Computed values

zinc-blende GaP, interstitial Ag (Ag_i), chemical potentials referenced to the elemental phases | rev-vdW-DF2 with HSE06 band edges (remark: a lower state may be missing; not checked against measurements) | formation energy with the Fermi level at midgap 2.75 eV | favored charge state for the Fermi level at the gap center 1 e
Cu(Me-amd) adsorbed on Al/Cu-terminated η2-CuAl(001) (axes b < c < a), Me-amd: N,N'-dimethylacetamidinate | optB88-vdW//rev-vdW-DF2 (remark: the same calculation in rev-vdW-DF2 missed its lab check on binding energies) | free energy of adsorption with harmonic vibrational contributions at 200 °C and 10 Pa -2.98 eV | free energy of adsorption with harmonic vibrational contributions at 300 °C and 10 Pa -2.66 eV | free energy of adsorption with harmonic vibrational contributions at 400 °C and 10 Pa -2.34 eV
Si [Fd-3m], interstitial Ga at the Lomer edge dislocation, Burgers vector 1/2⟨110⟩, line along ⟨110⟩, glide plane (001), core structure: 5/7 ring, one defect per 15.4 Å of line | DFT-r2SCAN (remark: the crystal between the cell's cores is strongly sheared) | nearest-neighbor distance of Ga at the dislocation core, charge state +1 2.75 angstrom | q_Löwdin(Ga) at the dislocation core, defect charge q = +1 0.04 e | lowest-energy site to core center distance (q = +1) 1.2 angstrom | excess Voronoi volume of its most stable site in the clean dislocation core, for charge state +1 9.2 %
NbP [#109], free-standing wire, 1.71 nm across and running along [100],, 48-atom Nb24P24 repeat unit, axial transport at 300 K | RPBE on rescaled r2SCAN geometries (remark: not checked against measurements) | conductance in the ballistic limit (Fermi energy shifted by -0.2 eV) 6.17 G₀ | conductance in the ballistic limit (Fermi energy shifted by -0.1 eV) 5.76 G₀ | conductance in the ballistic limit (Fermi energy shifted by +0.1 eV) 7.06 G₀ | conductance in the ballistic limit (Fermi energy shifted by +0.2 eV) 8.24 G₀
O3 on clean amorphous HfO2, undissociated, 0.84 molecules/nm² | r2SCAN+rVV10 (remark: one small patch, and a learned potential made the glass) | surface preparation energy (distortion to the adsorption geometry) 1.47 eV | distortion energy of the adsorbate, E_dist,ads 0.68 eV | interaction energy of the deformed adsorbate and surface -3.66 eV | nonlocal dispersion contribution to the adsorption energy -0.21 eV | ΔZPE of adsorption 0.06 eV | highest-frequency harmonic mode of the adsorbate 1125 cm^-1
SiH3SiHSiH3(ads) on CoSi(100) (Co/Si-terminated, precovered with Cp at 1.9 × 10¹⁴ cm⁻²), surface cell area 1.56 nm² | optB88-vdW//rev-vdW-DF2 (remark: the same calculation in rev-vdW-DF2 missed its lab check on clean surfaces; the clean surface's cell may differ in width) | change in E_ads with respect to the pristine surface (positive = less strongly bound) 0.27 eV
amorphous 1:1:2 indium-gallium-zinc oxide, O atom (bonded to 2 In and 2 Zn; 2.41 Å from the defect) at an O vacancy (charge +2; the missing O was bonded to 1 In and 2 Zn; nearest metals Zn at 2.0 Å, Zn at 2.4 Å, In at 2.7 Å, Ga at 3.1 Å and Ga at 3.5 Å) | DFT-r2SCAN (remark: such values missed their lab check; a learned potential made the glass) | ¹⁷O C_Q -2.12 MHz | EFG asymmetry parameter η 0.66
Ni2Si [#62], interstitial P (P_i), most stable site, P takes a site of Si and pushes that atom out, P next to 9 Ni, host Ni/Si displaced off the lattice sites | DFT-r2SCAN | P Bader charge -0.27 e | P Bader volume 11.4 Å^3
O interstitial near the interfaces of a ZrO2/SiO2/Si(001) gate stack, 0.2 Å into the amorphous SiO2 from interface 3, the second interface of SiO2 with ZrO2, bonded to 1 O + 2 Zr at charge 0, bonded to 2 Zr at charge -2 | DFT-HSE06 (remark: one site in one model) | spin-only total magnetic moment of the supercell, charge state 0 0.00 μB | length of the shortest bond formed by the O atom, with O, in the 0 charge state 1.446 angstrom | atomic charge of O in the intrinsic atomic orbital basis, charge state 0 -0.41 e
beta-Si3N4, interstitial Ag (Ag_i), 0 charge state, spin 1/2, near-C3h symmetry | DD-PBE0 on HSE06 geometries | net spin magnetization summed over all Ag sites 0.43 electrons | net spin magnetization summed over all N sites 0.46 electrons | net spin magnetization summed over all Si sites 0.11 electrons
the reaction MoH2Cp2* → MoH2(cyclo[CCHCHCHCH])(Cp)* + H* on Si-terminated tetragonal MoSi2(112) precovered with 6.1 Cl per nm², 1.65 nm² cell | rev-vdW-DF2 (remark: this method missed its lab check on clean surfaces' barriers; the surface itself rearranges; includes a transfer of charge that depends on the cell, and is probably overstated; the layer rearranges into a higher form than its reference, and a lower one may exist; the search may have missed a lower arrangement of the layer; may include a further rebuilding of the surface) | energy barrier for the surface reaction from the adsorbed initial state 1.85 eV
clean Rh(111) single-crystal surface, ordered monolayer of the phosphonic acid C7H9O3P (R-PO(OH)2 → RPO3H* + ½ H2, R = benzyl), coverage 4.02 molecules nm⁻², 2 per surface cell | rev-vdW-DF2 (remark: this kind of calculation missed its lab check; such tilts were far too large) | average inclination of the tails to the substrate normal 41 deg
gaseous MnCp(CO)2(PF3), name: dicarbonyl(cyclopentadienyl)(trifluorophosphine)manganese | binary-encounter-Bethe (BEB) theory on Hartree-Fock orbitals with an ωB97M-V threshold (remark: not checked against measurements; its ionization threshold is unsure) | maximum total EI cross section 23.3 Å² | electron energy at the ionization cross section maximum 95 eV
a single Mo adatom on monolayer 1T-SnS2 | transition-state theory on r2SCAN+rVV10 (remark: this method missed its lab check on barriers; assumes that the spin changes freely along the path) | hopping rate per path in the easiest direction at 25 °C 1.1e-14 s⁻¹ | hopping rate per path in the easiest direction at 100 °C 2.9e-09 s⁻¹ | hopping rate per path in the easiest direction at 250 °C 0.0044 s⁻¹ | hopping rate per path in the easiest direction at 400 °C 12 s⁻¹
AlAs [#216], sheared along [110] on (001), cell otherwise free to relax | DFT-r2SCAN | lowest vibrational frequency of a small supercell strained 28% in shear (rigid translations removed, imaginary shown as negative) 2.02 THz
amorphous SiO2 with 4.1 OH per nm², reaction O-H* + O-GeI3* → (O)2GeI2* + HI (later ligand exchange; following O-H* + GeI4 → O-GeI3* + HI; the grafted Ge is bonded to one O of the surface), 1.45 nm² cell | r2SCAN+rVV10 (remark: one patch of a glass that a learned potential made) | R(H-I) in the transition-state geometry, new bond 2.12 angstrom | R(Ge-O) in the transition-state geometry, new bond 1.93 angstrom | R(O-H) in the transition-state geometry, bond broken 1.06 angstrom | R(Ge-I) in the transition-state geometry, bond broken 3.40 angstrom | lower bound on the TS imaginary frequency 43 cm^-1